Q: What does N12-SX give for a (100) film of AgCu7 (about 7 Å thick, with Rh for the outermost Ag)?
A: The calculated Eg is 0.00 eV.